Relaxed structures from a DFT study of these cases:
- an As vacancy with added 2 F near the interface of Al2O3 on cation-terminated In0.5Ga0.5As(001)
- an As vacancy near the interface of Al2O3 on cation-terminated In0.5Ga0.5As(001)

They can include metastable forms and reference structures, such as a clean host or a free molecule. Learned potentials proposed many of the starting structures, and made any amorphous part.

A periodic cell (Al58As47F2Ga28H2In28O98, charge +1), relaxed in r2SCAN:
263
Lattice="11.849 0 0 0 11.7451 0 0.4268 0.5867 31.418" pbc="T T T"
In 6.538 5.623 0.017
In 0.474 0.113 0.05
Ga 9.108 3.131 0.101
O 7.9 10.597 0.125
Ga 2.666 3.312 0.242
In 11.447 6.596 0.272
In 6.152 0.055 0.454
Ga 8.991 9.274 0.847
Ga 2.923 9.166 0.856
As 4.395 4.737 1.527
As 7.664 1.806 1.666
As 10.271 4.708 1.669
As 1.691 1.665 1.83
As 1.563 7.464 1.837
As 7.548 7.467 1.751
As 10.565 10.778 1.89
As 4.441 10.625 2.009
In 0.063 3.216 3.131
In 5.939 3.264 3.083
Ga 9.037 0.361 3.233
Ga 3.122 6.08 3.201
Ga 8.899 6.073 3.249
In 6.015 8.959 3.292
In 0.098 9.112 3.321
Ga 3.023 0.344 3.396
As 7.651 10.536 4.644
As 4.477 1.793 4.731
As 10.325 1.835 4.732
As 1.704 4.632 4.656
As 7.538 4.625 4.705
As 10.312 7.571 4.689
As 4.352 7.589 4.752
As 1.704 10.543 4.804
In 6.049 0.24 6.149
In 0.113 6.132 6.132
Ga 8.974 9.069 6.146
In 11.906 0.304 6.173
Ga 3.053 3.204 6.172
Ga 8.934 3.224 6.197
In 5.996 6.13 6.182
Ga 3.042 9.078 6.243
As 10.342 4.683 7.633
As 7.602 7.62 7.642
As 10.324 10.543 7.634
As 1.692 1.733 7.659
As 7.603 1.724 7.671
As 4.394 4.668 7.658
As 1.66 7.609 7.678
As 4.43 10.552 7.667
Ga 3.042 0.25 9.13
Ga 8.978 0.254 9.113
In 5.985 3.195 9.121
In 11.927 3.202 9.106
Ga 3.037 6.131 9.104
Ga 8.989 6.154 9.087
In 6.003 9.07 9.131
In 11.905 9.095 9.133
As 4.387 1.732 10.611
As 10.357 1.716 10.594
As 1.659 4.698 10.583
As 7.613 4.691 10.556
As 4.402 7.568 10.594
As 10.347 7.583 10.612
As 1.649 10.549 10.64
As 7.615 10.532 10.591
In 6.043 0.287 12.042
Ga 3.003 3.227 12.02
Ga 8.981 3.219 11.992
Ga 2.99 8.984 12.038
Ga 8.963 9.045 12.037
In 11.957 6.143 12.114
In 6.053 6.156 12.067
In 11.945 0.314 12.152
As 4.366 10.502 13.374
As 7.663 1.784 13.485
As 4.474 4.589 13.486
As 10.313 4.673 13.537
As 10.329 10.473 13.514
As 1.638 1.925 13.63
As 7.627 7.61 13.59
As 1.702 7.516 13.701
Ga 3.058 12.015 14.767
In 5.95 9.138 14.91
Ga 8.983 12 14.897
In 6.036 3.157 15.013
Ga 3.292 6.032 15.026
Ga 8.966 6.073 15.052
In 11.827 8.993 15.076
In 11.71 3.231 15.194
As 1.622 10.692 16.235
As 4.565 1.42 16.302
As 7.408 10.786 16.312
F 2.951 4.509 16.518
As 7.66 4.543 16.544
As 4.537 7.541 16.479
As 10.333 1.505 16.573
As 10.292 7.508 16.647
F 0.263 4.789 16.656
Ga 2.855 8.983 17.417
Ga 8.724 9.186 17.517
Ga 3.231 2.899 17.582
In 6.491 6.444 17.856
In 0.504 0.523 18.037
Ga 8.882 2.828 18.028
O 1.478 7.9 18.143
In 6.087 0.405 18.326
In 11.997 6.258 18.305
O 1.63 2.323 18.402
O 7.387 8.203 18.429
O 7.852 1.511 18.933
O 4.42 3.343 18.922
H 9.658 3.735 19.019
O 2.799 9.957 19.078
O 8.751 10.229 19.131
O 3.476 6.043 19.483
O 4.28 0.71 19.572
Al 1.328 8.916 19.581
O 0.732 4.743 19.654
O 5.73 10.29 19.673
Al 4.65 4.842 19.787
O 6.157 5.812 19.827
Al 7.235 9.347 19.795
O 11.502 9.381 19.825
O 11.711 11.823 19.948
Al 1.179 3.067 19.96
Al 10.219 10.708 20.127
Al 4.017 10.783 20.123
O 11.736 7.009 20.453
Al 4.388 2.247 20.573
Al 8.042 1.494 20.754
O 11.526 2.58 20.76
O 6.292 2.198 20.894
O 2.258 8.284 20.941
O 2.613 2.977 21.002
Al 3.148 6.808 20.967
O 9.624 0.542 21.099
Al 0.475 5.564 21.206
O 7.212 8.246 21.213
Al 10.997 8.397 21.348
O 4.779 4.019 21.371
Al 6.239 6.732 21.385
O 9.596 9.604 21.416
O 8.592 3.125 21.481
Al 11.477 0.92 21.636
O 3.205 10.605 21.772
Al 10.33 3.322 21.903
Al 6.733 3.701 21.91
O 2.14 5.659 21.928
O 7.385 11.927 21.902
O 4.582 6.941 21.981
O 4.322 1.19 22.156
O 10.984 4.948 22.197
O 1.304 0.952 22.369
Al 3.089 4.094 22.406
O 6.951 5.449 22.377
O 9.91 7.432 22.47
Al 8.51 8.588 22.512
O 0.358 9.07 22.513
Al 2.175 9.237 22.45
Al 6.012 1.085 22.599
Al 9.027 11.5 22.794
Al 2.899 12.081 22.824
O 10.907 11.463 23.01
O 11.054 2.316 23.183
O 6.545 2.695 23.348
Al 10.302 6.057 23.48
O 1.641 3.761 23.583
O 2.905 8.102 23.622
O 4.181 4.76 23.68
O 8.583 9.988 23.683
Al 1.103 2.069 23.782
Al 3.843 6.57 23.809
O 7.632 7.706 23.836
Al 11.842 10.248 23.812
O 8.87 1.187 23.922
O 1.836 10.351 24.042
Al 7.288 6.008 24.061
O 8.978 5.197 24.232
O 6.203 0.457 24.361
O 2.834 1.288 24.351
O 11.786 6.372 24.419
Al 7.362 1.778 24.592
Al 1.215 5.118 24.717
O 5.327 6.817 24.721
Al 10.346 1.682 24.871
Al 2.438 8.994 25.085
Al 8.206 8.951 25.106
O 12.123 1.457 25.207
Al 5.067 4.63 25.226
O 6.827 4.778 25.244
O 2.663 5.952 25.24
O 11.054 9.566 25.225
O 6.386 9.547 25.392
O 9.507 7.572 25.549
O 10.274 3.361 25.747
Al 8.569 4.142 25.695
Al 11.436 7.779 25.697
Al 6.104 11.227 25.846
Al 3.721 1.455 25.881
Al 5.431 8.161 25.894
O 4.658 3.014 25.953
O 7.865 2.519 26.057
O 9.777 0.499 26.246
O 1.278 8.325 26.198
O 3.762 8.759 26.202
O 1.068 4.303 26.292
O 4.596 11.795 26.532
O 8.622 9.704 26.7
Al 10.314 10.511 26.694
Al 0.762 1.054 26.825
O 4.565 5.352 26.888
Al 2.652 5.106 27.012
Al 9.411 6.648 27.049
O 11.176 6.566 27.039
O 2.418 1.488 27.116
Al 11.445 3.672 27.072
O 6.608 7.465 27.074
O 12.121 11.179 27.052
O 8.766 5.032 27.246
O 6.971 12.053 27.194
Al 8.49 1.268 27.35
Al 2.63 8.099 27.586
Al 4.889 3.658 27.727
O 11.57 2.074 27.85
O 1.949 6.455 27.97
Al 7.66 8.83 28.036
Al 5.632 6.324 28.116
O 3.135 3.809 28.199
O 10.85 9.448 28.206
Al 12.14 6.207 28.441
O 4.198 7.558 28.39
O 6.084 9.702 28.441
Al 5.441 12.101 28.352
O 4.94 2.087 28.461
O 8.848 2.654 28.528
O 6.304 4.604 28.46
O 8.894 7.457 28.463
Al 12.235 10.421 28.612
Al 8.05 4.209 28.713
O 11.777 4.495 28.673
O 1.984 9.527 28.678
Al 3.105 1.952 28.751
O 9.259 12.035 28.796
O 3.736 11.899 29.143
Al 10.563 1.425 29.209
Al 5.214 8.557 29.428
Al 10.02 8.47 29.458
O 8.463 9.493 29.523
O 6.204 7.101 29.742
O 11.462 7.18 29.677
O 11.764 11.78 29.709
Al 3.045 10.47 29.759
Al 8.1 11.153 29.781
O 6.544 12.024 29.827
O 1.742 2.135 29.913
Al 0.654 3.538 30.013
O 8.344 4.736 30.432
O 10.906 2.68 30.562
O 4.194 9.371 30.582
H 4.141 3.263 30.692
O 1.496 4.654 31.068
O 10.475 8.801 31.185
O 2.151 10.775 31.244

A periodic cell (Al58As47F2Ga28H2In28O98, charge +1), relaxed in r2SCAN:
263
Lattice="11.849 0 0 0 11.7451 0 0.4268 0.5867 31.418" pbc="T T T"
In 6.535 5.633 0.017
In 0.478 0.118 0.051
Ga 9.106 3.143 0.105
O 7.889 10.596 0.137
Ga 2.67 3.334 0.251
In 11.452 6.59 0.274
In 6.144 0.061 0.461
Ga 2.912 9.17 0.841
Ga 8.989 9.274 0.852
As 4.384 4.763 1.518
As 7.649 1.823 1.654
As 10.255 4.721 1.667
As 7.53 7.479 1.742
As 1.677 1.682 1.821
As 1.55 7.481 1.829
As 10.553 10.795 1.879
As 4.416 10.638 1.995
In 11.889 3.222 3.124
In 5.918 3.277 3.07
Ga 9.018 0.377 3.217
Ga 3.1 6.101 3.191
Ga 8.875 6.087 3.241
In 5.989 8.972 3.277
In 0.076 9.125 3.31
Ga 2.999 0.358 3.386
As 1.672 4.658 4.627
As 7.623 10.557 4.614
As 4.448 1.814 4.71
As 10.292 1.853 4.718
As 7.506 4.644 4.687
As 4.321 7.613 4.736
As 10.282 7.591 4.67
As 1.672 10.563 4.787
In 6.02 0.258 6.122
Ga 3.019 3.239 6.137
In 11.917 6.139 6.112
Ga 8.938 9.093 6.12
In 11.868 0.317 6.156
Ga 8.897 3.244 6.18
In 5.959 6.148 6.162
Ga 3.006 9.102 6.226
As 7.56 1.748 7.644
As 1.639 1.79 7.605
As 4.358 4.686 7.631
As 10.283 4.712 7.618
As 1.617 7.62 7.639
As 7.556 7.651 7.606
As 4.391 10.587 7.635
As 10.275 10.565 7.611
Ga 3.002 0.33 9.056
Ga 8.925 0.28 9.093
In 5.948 3.217 9.101
In 11.859 3.217 9.083
Ga 2.994 6.151 9.068
Ga 8.917 6.186 9.069
In 5.955 9.094 9.096
In 11.842 9.084 9.088
As 1.608 4.71 10.538
As 4.356 7.589 10.545
As 1.599 10.618 10.491
As 10.284 1.748 10.581
As 4.344 1.767 10.587
As 7.537 4.731 10.551
As 10.269 7.605 10.588
As 7.546 10.567 10.557
Ga 2.948 9.11 11.87
In 5.996 0.328 12.032
Ga 2.953 3.264 11.992
Ga 8.906 3.263 11.99
Ga 8.872 9.075 12.012
In 11.876 0.265 12.062
In 11.899 6.147 12.055
In 5.935 6.15 12.085
As 4.335 10.499 13.331
As 1.541 7.811 13.435
As 1.624 1.825 13.528
As 7.544 1.868 13.492
As 10.284 4.691 13.543
As 10.2 10.547 13.472
As 4.266 4.69 13.558
As 7.563 7.597 13.55
Ga 3.004 6.418 14.774
Ga 2.993 11.936 14.766
Ga 8.922 0.368 14.911
In 11.519 2.863 14.935
In 5.927 9.15 14.888
In 5.898 3.253 15.038
In 11.559 8.943 15.027
Ga 8.972 6.164 15.08
F 1.573 5.811 15.973
As 1.492 10.558 16.141
As 4.619 1.278 16.242
As 7.472 10.711 16.294
As 4.452 7.561 16.445
As 7.659 4.518 16.505
As 10.4 1.325 16.669
As 10.371 7.371 16.738
F 2.701 3.983 17.217
Ga 2.83 9.052 17.464
Ga 8.785 9.078 17.487
In 6.486 6.428 17.767
Ga 3.408 2.319 17.93
Ga 8.921 2.753 17.982
In 1.876 5.679 18.084
O 1.587 7.736 18.16
In 6.207 12.046 18.261
O 7.347 8.182 18.383
In 1.058 11.662 18.438
O 1.761 1.893 18.7
O 2.828 10.228 18.945
O 7.866 1.47 18.957
O 4.56 3.246 19.031
H 9.604 3.691 19.012
O 8.737 10.167 19.141
O 3.477 5.931 19.481
O 4.343 0.758 19.551
O 0.906 4.597 19.623
Al 0.928 8.277 19.671
O 5.742 10.281 19.677
Al 4.756 4.764 19.824
O 6.148 5.847 19.793
O 11.333 9.23 19.766
Al 7.229 9.307 19.754
Al 1.254 2.885 20.068
Al 10.182 10.664 20.138
Al 4.056 10.822 20.1
O 11.759 11.641 20.123
O 11.908 7.04 20.629
Al 4.499 2.219 20.668
Al 8.07 1.461 20.768
O 11.554 2.515 20.793
O 2.338 8.296 20.795
O 6.35 2.176 20.972
Al 3.197 6.804 20.992
O 9.648 0.53 21.11
O 2.703 2.926 21.092
Al 0.531 5.471 21.141
O 7.24 8.238 21.203
O 4.85 4.022 21.431
Al 6.294 6.715 21.366
Al 10.941 8.399 21.432
O 8.624 3.099 21.514
O 9.596 9.648 21.508
Al 11.489 0.858 21.691
O 3.228 10.608 21.732
Al 10.359 3.279 21.91
O 2.195 5.623 21.891
O 4.634 6.918 21.948
O 7.42 11.89 21.931
Al 6.817 3.672 21.968
O 11.013 4.921 22.131
O 4.385 1.115 22.192
Al 2.196 9.241 22.342
O 1.33 0.939 22.398
Al 3.136 4.081 22.446
O 7.01 5.44 22.368
O 9.873 7.407 22.469
Al 8.478 8.601 22.543
O 0.383 9.105 22.474
Al 6.069 1.049 22.653
Al 9.046 11.47 22.819
Al 2.921 12.043 22.858
O 10.917 11.471 23.079
O 11.083 2.316 23.214
O 6.577 2.683 23.406
Al 10.335 6.016 23.432
O 2.901 8.085 23.535
O 1.66 3.769 23.593
O 4.204 4.763 23.712
O 8.576 9.981 23.73
Al 1.137 2.069 23.803
Al 3.847 6.565 23.84
Al 11.89 10.256 23.82
O 8.895 1.178 23.941
O 7.624 7.702 23.852
O 1.889 10.363 23.997
Al 7.34 5.998 24.056
O 9.018 5.177 24.216
O 2.869 1.298 24.363
O 11.791 6.362 24.394
O 6.245 12.182 24.401
Al 7.399 1.759 24.64
Al 1.223 5.122 24.724
O 5.328 6.826 24.731
Al 10.377 1.67 24.884
Al 2.457 8.975 25.019
Al 8.207 8.94 25.138
O 12.156 1.458 25.225
Al 5.112 4.627 25.241
O 6.868 4.792 25.249
O 2.661 5.98 25.231
O 11.078 9.56 25.213
O 6.399 9.542 25.416
O 9.51 7.575 25.56
Al 8.61 4.141 25.703
Al 11.442 7.776 25.682
O 10.306 3.361 25.752
Al 3.747 1.46 25.901
Al 5.442 8.159 25.909
Al 6.127 11.215 25.884
O 4.694 3.014 25.967
O 7.895 2.529 26.088
O 1.295 8.324 26.145
O 3.768 8.77 26.151
O 9.798 0.5 26.264
O 1.092 4.312 26.298
O 4.617 11.8 26.555
O 8.64 9.709 26.715
Al 10.333 10.509 26.695
Al 0.784 1.057 26.846
O 4.581 5.356 26.882
Al 2.671 5.118 27.019
O 11.198 6.576 27.033
O 12.139 11.179 27.047
O 2.439 1.5 27.128
Al 11.469 3.676 27.081
Al 9.43 6.655 27.062
O 6.642 7.462 27.07
O 8.797 5.035 27.25
O 6.991 12.065 27.215
Al 8.514 1.271 27.375
Al 2.639 8.12 27.547
Al 4.907 3.665 27.737
O 11.587 2.08 27.859
O 1.965 6.478 27.957
Al 7.679 8.833 28.049
Al 5.655 6.329 28.108
O 3.154 3.825 28.204
O 10.865 9.454 28.208
O 4.221 7.582 28.335
O 6.327 4.61 28.448
Al 12.159 6.221 28.441
O 6.101 9.702 28.436
Al 5.452 12.117 28.368
O 4.953 2.1 28.479
O 8.881 2.663 28.545
O 8.912 7.459 28.476
O 2 9.537 28.648
Al 0.399 10.43 28.613
Al 8.072 4.216 28.716
O 11.796 4.509 28.673
Al 3.118 1.968 28.769
O 9.269 12.045 28.819
Al 10.571 1.443 29.22
O 3.746 11.913 29.154
Al 5.216 8.562 29.413
Al 10.036 8.479 29.468
O 8.478 9.5 29.53
O 6.195 7.102 29.734
O 11.481 7.195 29.674
Al 3.05 10.476 29.746
O 11.777 11.792 29.701
Al 8.106 11.158 29.795
O 6.549 12.026 29.834
O 1.747 2.152 29.914
Al 0.66 3.553 30.024
O 8.348 4.752 30.43
O 10.916 2.697 30.569
O 4.19 9.367 30.566
H 4.134 3.269 30.696
O 1.502 4.68 31.065
O 10.48 8.802 31.193
O 2.14 10.771 31.22

A periodic cell (Al58As47F2Ga28H2In28O98, net moment 1 μB), relaxed in r2SCAN:
263
Lattice="11.849 0 0 0 11.7451 0 0.4268 0.5867 31.418" pbc="T T T"
In 6.531 5.634 0.021
In 0.474 0.119 0.057
Ga 9.102 3.143 0.104
O 7.881 10.594 0.138
Ga 2.669 3.332 0.253
In 11.446 6.594 0.275
In 6.139 0.064 0.464
Ga 2.91 9.173 0.846
Ga 8.984 9.275 0.854
As 4.383 4.761 1.52
As 7.649 1.824 1.656
As 10.253 4.721 1.666
As 7.529 7.479 1.746
As 1.677 1.682 1.825
As 1.548 7.481 1.83
As 10.551 10.793 1.882
As 4.415 10.638 2.001
In 11.889 3.225 3.129
In 5.919 3.279 3.079
Ga 9.019 0.377 3.223
Ga 3.099 6.1 3.196
Ga 8.876 6.087 3.248
In 5.991 8.973 3.285
In 0.077 9.125 3.318
Ga 3 0.357 3.394
As 1.673 4.658 4.631
As 7.626 10.557 4.618
As 4.452 1.812 4.714
As 10.296 1.852 4.72
As 7.509 4.645 4.693
As 4.324 7.609 4.737
As 10.286 7.588 4.673
As 1.675 10.561 4.794
In 6.025 0.259 6.134
Ga 3.023 3.238 6.145
In 11.922 6.141 6.126
Ga 8.944 9.093 6.128
In 11.874 0.32 6.168
Ga 8.904 3.244 6.19
In 5.961 6.148 6.176
Ga 3.011 9.097 6.236
As 7.568 1.749 7.649
As 1.649 1.79 7.613
As 4.36 4.684 7.637
As 10.293 4.707 7.625
As 7.564 7.651 7.609
As 4.399 10.581 7.638
As 10.281 10.564 7.614
As 1.624 7.618 7.65
Ga 3.013 0.324 9.068
Ga 8.938 0.283 9.105
In 5.958 3.221 9.113
In 11.876 3.222 9.104
Ga 2.993 6.14 9.089
Ga 8.926 6.184 9.079
In 5.97 9.095 9.111
In 11.858 9.098 9.104
As 4.368 7.585 10.542
As 1.599 10.64 10.507
As 10.296 1.747 10.587
As 4.36 1.761 10.587
As 1.62 4.703 10.568
As 7.556 4.723 10.556
As 10.286 7.605 10.581
As 7.561 10.571 10.567
Ga 2.958 9.118 11.86
Ga 2.949 3.215 12.024
Ga 8.947 3.272 12.019
Ga 8.895 9.071 12.015
In 6.012 0.333 12.051
In 11.897 0.316 12.111
In 5.953 6.143 12.082
In 11.879 6.133 12.084
As 4.337 10.505 13.326
As 1.571 7.801 13.409
As 7.579 1.862 13.51
As 4.302 4.659 13.537
As 7.574 7.603 13.539
As 10.252 10.522 13.471
As 1.595 1.863 13.592
As 10.321 4.648 13.577
Ga 3.067 6.416 14.726
Ga 2.971 11.939 14.751
Ga 8.947 0.312 14.889
In 5.941 9.162 14.874
Ga 9.009 6.161 15.038
In 5.91 3.232 15.061
In 11.65 8.96 15.053
In 11.882 3.306 15.297
F 1.642 5.879 15.933
As 4.611 1.262 16.245
As 1.537 10.577 16.211
As 7.478 10.709 16.293
As 4.475 7.562 16.389
As 7.673 4.526 16.505
As 10.352 1.497 16.562
As 10.388 7.365 16.71
F 2.832 4.055 17.205
Ga 2.869 9.014 17.487
Ga 8.788 9.055 17.461
In 6.465 6.429 17.747
Ga 3.379 2.313 17.915
Ga 8.886 2.785 18.019
In 0.445 0.342 18.054
In 1.808 5.654 18.056
O 1.572 7.712 18.155
In 6.193 12.037 18.268
O 7.355 8.168 18.381
O 1.692 1.978 18.634
O 7.856 1.473 18.963
O 4.548 3.213 19.034
H 9.602 3.696 19.05
O 3.043 9.977 18.988
O 8.759 10.149 19.113
O 3.444 5.908 19.471
O 4.318 0.736 19.552
O 0.881 4.598 19.641
Al 0.946 8.303 19.663
Al 7.26 9.301 19.75
O 5.831 10.341 19.719
Al 4.728 4.747 19.802
O 6.12 5.837 19.777
O 11.336 9.23 19.798
O 11.696 11.677 20.001
Al 1.242 2.896 20.066
Al 10.177 10.641 20.121
Al 4.084 10.785 20.095
O 11.9 7.044 20.622
Al 4.484 2.197 20.653
Al 8.058 1.452 20.774
O 11.542 2.505 20.794
O 2.306 8.263 20.84
O 6.337 2.164 20.975
Al 3.184 6.786 20.976
O 9.63 0.522 21.116
O 2.69 2.913 21.085
Al 0.522 5.484 21.144
O 7.237 8.219 21.198
Al 6.277 6.703 21.347
O 4.839 4.017 21.42
Al 10.941 8.393 21.429
O 8.613 3.093 21.519
O 9.573 9.64 21.5
Al 11.481 0.827 21.622
O 3.237 10.594 21.748
Al 10.35 3.27 21.914
O 2.189 5.613 21.902
O 4.62 6.91 21.945
O 7.413 11.893 21.95
Al 6.794 3.667 21.958
O 11.005 4.916 22.131
O 4.372 1.124 22.196
Al 2.192 9.232 22.35
O 1.308 0.921 22.375
Al 3.13 4.068 22.438
O 7 5.436 22.359
O 9.868 7.404 22.476
Al 8.469 8.592 22.539
O 0.372 9.096 22.492
Al 6.055 1.051 22.65
Al 9.042 11.464 22.811
Al 2.91 12.039 22.837
O 10.918 11.464 23.049
O 11.073 2.336 23.235
O 6.57 2.684 23.405
Al 10.332 6.009 23.428
O 1.655 3.753 23.591
O 2.898 8.085 23.554
O 4.197 4.757 23.705
O 8.573 9.974 23.729
Al 1.105 2.057 23.781
Al 3.836 6.559 23.818
Al 11.882 10.257 23.819
O 8.894 1.166 23.948
O 7.612 7.697 23.856
Al 7.341 5.989 24.042
O 1.874 10.359 24.013
O 9.014 5.173 24.217
O 2.848 1.287 24.351
O 11.784 6.353 24.398
O 6.234 12.186 24.404
Al 7.395 1.756 24.631
Al 1.217 5.107 24.717
O 5.307 6.815 24.734
Al 10.368 1.675 24.886
Al 2.448 8.976 25.028
Al 8.2 8.938 25.135
O 12.144 1.444 25.221
Al 5.099 4.645 25.237
O 6.859 4.795 25.246
O 2.654 5.962 25.232
O 11.07 9.563 25.217
O 6.388 9.541 25.417
O 9.503 7.575 25.562
Al 8.596 4.139 25.704
Al 11.435 7.772 25.678
O 10.291 3.359 25.766
Al 3.734 1.462 25.883
Al 5.431 8.154 25.901
Al 6.116 11.217 25.882
O 4.677 3.023 25.962
O 7.882 2.526 26.085
O 1.286 8.319 26.153
O 3.759 8.767 26.164
O 9.791 0.5 26.274
O 1.079 4.307 26.298
O 4.609 11.807 26.553
O 8.63 9.707 26.715
Al 10.326 10.507 26.694
Al 0.777 1.053 26.839
O 4.571 5.36 26.888
Al 2.659 5.115 27.011
O 11.187 6.574 27.035
O 2.432 1.5 27.121
Al 11.461 3.671 27.085
Al 9.421 6.655 27.061
O 6.624 7.464 27.074
O 12.134 11.176 27.052
O 8.781 5.038 27.25
O 6.983 12.06 27.219
Al 8.504 1.272 27.375
Al 2.631 8.115 27.553
Al 4.895 3.666 27.731
O 11.583 2.075 27.861
O 1.955 6.472 27.958
Al 7.667 8.833 28.047
Al 5.641 6.33 28.114
O 3.141 3.823 28.201
O 10.855 9.454 28.21
Al 12.15 6.218 28.441
O 4.206 7.578 28.353
O 6.092 9.702 28.441
Al 5.443 12.12 28.365
O 4.944 2.103 28.478
O 8.864 2.666 28.543
O 6.314 4.611 28.452
O 8.901 7.459 28.476
Al 0.391 10.426 28.617
Al 8.059 4.218 28.717
O 11.788 4.506 28.676
O 1.991 9.533 28.657
Al 3.109 1.967 28.761
O 9.26 12.049 28.827
O 3.737 11.912 29.15
Al 10.572 1.434 29.223
Al 5.21 8.562 29.419
Al 10.026 8.479 29.467
O 8.468 9.501 29.529
O 6.191 7.103 29.738
O 11.471 7.193 29.675
Al 3.044 10.476 29.749
O 11.772 11.787 29.708
Al 8.095 11.158 29.795
O 6.538 12.027 29.836
O 1.742 2.148 29.912
Al 0.657 3.55 30.024
O 8.342 4.752 30.43
O 10.911 2.693 30.569
O 4.187 9.371 30.571
H 4.13 3.268 30.695
O 1.501 4.676 31.065
O 10.473 8.805 31.191
O 2.138 10.774 31.224
